| Crystal | Symmetry | System | Theory | Result |
|---|---|---|---|---|
| ZrPtSi | Pnma | - | PBEsol | longest distance from Pt to its first shell of neighbours 2.550 Å |
| PtNi3Ge4 | Pm | biaxially strained by -0.5% in the (100) plane | PBE | longest distance from Pt to its first shell of neighbours 2.891 Å; strain normal to the (100) plane 0.518 % |
| Fe7Pt8Ni | Cmmm | pressurized to 8 GPa | PBEsol | longest distance from Pt to its first shell of neighbours 2.667 Å; change in volume -3.124 % |
| CoPt2NiSi4 | Pm | +2% axial strain in the [001] direction | PBEsol | longest distance from Pt to its first shell of neighbours 2.841 Å; mean transverse strain -0.628 % |
| FeCoPtNi | Pmmm | biaxially strained by +1.6% in the (001) plane | PBE | longest distance from Pt to its first shell of neighbours 2.621 Å; strain normal to the (001) plane -1.561 % |
| Fe2PtNi | Pmmm | biaxially strained by +0.8% in the (010) plane | PBEsol | longest distance from Pt to its first shell of neighbours 2.630 Å; strain normal to the (010) plane -0.880 % |
| ZrPt2NiGe4 | Pm | +2% axial strain in the [010] direction | PBEsol | longest distance from Pt to its first shell of neighbours 3.085 Å; mean transverse strain -0.723 % |
| CoPt3Ni4Si8 | Cm | -0.5% axial strain in the [001] direction | PBEsol | longest distance from Pt to its first shell of neighbours 2.866 Å; mean transverse strain 0.160 % |
| IrPt3Ge2Si2 | Pm | biaxially strained by +3% in the (001) plane | PBE | longest distance from Pt to its first shell of neighbours 3.144 Å; strain normal to the (001) plane -2.856 % |
| ZrPt3Se8 | P2/m | pressurized to 4 GPa | PBE+D3(BJ) | longest distance from Pt to its first shell of neighbours 2.591 Å; change in volume -6.555 % |
| CoPt3Ge4 | Pm | biaxially strained by +0.8% in the (010) plane | PBE | longest distance from Pt to its first shell of neighbours 3.028 Å; strain normal to the (010) plane -0.992 % |
| β-PtO2 | Pnnm | -1.2% biaxial strain in the (001) plane | PBE | longest distance from Pt to its first shell of neighbours 2.032 Å; strain normal to the (001) plane 0.816 % |
| MnFePtNi9 | Amm2 | - | PBEsol | longest distance from Pt to its first shell of neighbours 2.553 Å |
| Pt2PdNiSi4 | Pm | pressurized to 4 GPa | PBE | longest distance from Pt to its first shell of neighbours 2.881 Å; change in volume -2.247 % |
| HfPtSi2 | Pmn2_1 | biaxially strained by -1.2% in the (001) plane | PBE | longest distance from Pt to its first shell of neighbours 2.698 Å; strain normal to the (001) plane 1.320 % |
| PtPd2NiSi4 | Pm | +1% uniaxial strain along [010] | PBEsol | longest distance from Pt to its first shell of neighbours 2.832 Å; mean transverse strain -0.407 % |
| Pt7NiGe3Si5 | Pm | -2.4% biaxial strain in the (001) plane | PBEsol | longest distance from Pt to its first shell of neighbours 3.152 Å; strain normal to the (001) plane 3.034 % |
| MnP-type platinum monosilicide | - | -1% axial strain in the [010] direction | PBEsol | longest distance from Pt to its first shell of neighbours 2.896 Å; mean transverse strain 0.353 % |
| IrPt | C2/m | pressurized to 2 GPa | PBE | longest distance from Pt to its first shell of neighbours 2.804 Å; change in volume -0.666 % |
| CoPt3GeSi3 | Pm | pressurized to 4 GPa | PBE | longest distance from Pt to its first shell of neighbours 2.943 Å; change in volume -2.139 % |
| PtNi3Si4 | Pm | pressurized to 2.5 GPa | PBE | longest distance from Pt to its first shell of neighbours 2.777 Å; change in volume -1.437 % |
| MnFePtNi | Pmmm | +0.8% biaxial strain in the (010) plane | PBE | longest distance from Pt to its first shell of neighbours 2.673 Å; strain normal to the (010) plane -1.143 % |
| IrPt2NiSi4 | Pm | biaxially strained by +1% in the (010) plane | PBEsol | longest distance from Pt to its first shell of neighbours 2.912 Å; strain normal to the (010) plane -1.294 % |
| PtNi3Ti2Si2 | Pm | +2.4% uniaxial strain along [001] | PBE | longest distance from Pt to its first shell of neighbours 2.973 Å; mean transverse strain -0.848 % |